Computed values

Crystal & Symmetry & Case & Method & Remark & Net spin on the atom (in its Voronoi cell) [electrons] \\
\hline
alpha-aluminum oxide & - & substitutional palladium on the aluminum site, charge -1, spin 1, about C3 symmetry, nucleus: Pd with 6 O at 2.07 to 2.18 Å, part of the defect and with the most spin & r²SCAN on HSE06 geometries & - & 1.342 \\
α-germanium & - & vacancy-fluorine pair (V$_\text{Ge}$–F$_\text{i}$), at the measured lattice, charge -1, spin 1, about Cs symmetry, nucleus: Ge with 4 Ge at 2.45 to 2.48 Å, 6.68 Å from the atom with the most spin, mean of 2 alike & r²SCAN on HSE06 geometries & the ground state is unsure; probably depends on the cell's size & 0.024 \\
monoclinic gallium(III) oxide & - & carbon-iron pair (C$_\text{O}$–Fe$_\text{Ga}$), charge +1, spin 2, on the Ga site with 6 O at a mean 2.00 Å and the O site with 3 Ga at a mean 1.87 Å, about Cs symmetry, nucleus: Fe with 5 O at 1.93 to 2.10 Å and 1 C at 2.09 Å, part of the defect and with the most spin & PBEsol on HSE06 geometries & may be spin-contaminated & 3.490 \\
4H-silicon carbide & - & boron-germanium pair (B$_\text{C}$–Ge$_\text{Si}$), 4H polytype, charge +1, spin 1, on the hexagonal site of Si and the quasi-cubic site of C, about C1 symmetry, nucleus: Si with 3 C at 1.87 to 1.88 Å and 1 B at 2.00 Å, 2.0 Å from the atom with the most spin & DD-PBE0 on HSE06 geometries & the ground state is unsure & 0.073 \\
monoclinic hafnia & - & silicon-titanium pair (Si$_\text{Hf}$–Ti$_\text{Hf}$), charge +1, spin 1/2, about C1 symmetry, nucleus: Hf with 7 O at 2.01 to 2.35 Å, 2.35 Å from the atom with the most spin & r²SCAN on HSE06 geometries & a lower, rearranged state exists & -0.012 \\
rock-salt magnesium oxide & - & substitutional scandium on the magnesium site, charge 0, spin 1/2, about D4h symmetry, nucleus: Sc with 6 O at 2.14 to 2.21 Å, part of the defect and with the most spin & DD-PBE0 on HSE06 geometries & - & 0.761 \\
rutile tin dioxide & #136 & zinc-vacancy pair (Zn$_\text{Sn}$–V$_\text{O}$), charge +1, spin 1/2, about Cs symmetry, nucleus: Sn with 5 O at 1.95 to 2.04 Å, 3.93 Å from the atom with the most spin & DD-PBE0 on HSE06 geometries & - & 0.000 \\
zinc-blende indium phosphide & #216 & cadmium-cadmium pair (Cd$_\text{In}$–Cd$_\text{In}$), charge -1, spin 1/2, about C2v symmetry, nucleus: In with 4 P at 2.55 to 2.57 Å, 6.4 Å from the atom with the most spin, mean of 2 alike & r²SCAN on HSE06 geometries & probably depends on the cell's size & 0.006 \\